Compound & Symmetry & Functional & Result \\
\hline
hexagonal Dy1 Pd1 Tl1 & P$\bar{6}$2m & DFT-r2SCAN & ω$_{p}$ 3.57 eV; RMS Fermi velocity 3.57 ×10⁵ m/s; interconnect figure of merit ρλ 17.8 ×10⁻¹⁶ Ω m²; plasma frequency along the direction where it is lowest 2.69 eV; maximum plasma frequency 4.88 eV; ρ × λ (best axis) 9.55 ×10⁻¹⁶ Ω m² \\
rhombohedral ordered YTe$_{0.5}$Se$_{0.5}$ & R3m & DFT-HSE06 & calculated energy band gap 0.0 eV \\